{"compound": "ZrCu2Zn3", "space_group": "P6/mmm", "method": "r2SCAN", "⟨q_Bader⟩(Zr) [e]": 1.57, "⟨q_Bader⟩(Cu) [e]": -0.52, "⟨q_Bader⟩(Zn) [e]": -0.18}
{"compound": "K2WBr4Cl2", "space_group": "C2/m", "method": "r²SCAN+U+rVV10", "⟨q_Bader⟩(K) [e]": 0.88, "⟨q_Bader⟩(W) [e]": 1.94, "⟨q_Bader⟩(Br) [e]": -0.60, "⟨q_Bader⟩(Cl) [e]": -0.64}
{"compound": "Ag2AsO4", "space_group": "Fddd", "method": "r2SCAN", "⟨q_Bader⟩(Ag) [e]": 0.90, "⟨q_Bader⟩(As) [e]": 2.76, "⟨q_Bader⟩(O) [e]": -1.14}
{"compound": "La2Ti2O5Se2", "space_group": "C2/m", "method": "r2SCAN", "⟨q_Bader⟩(La) [e]": 1.96, "⟨q_Bader⟩(Ti) [e]": 2.29, "⟨q_Bader⟩(O) [e]": -1.22, "⟨q_Bader⟩(Se) [e]": -1.18}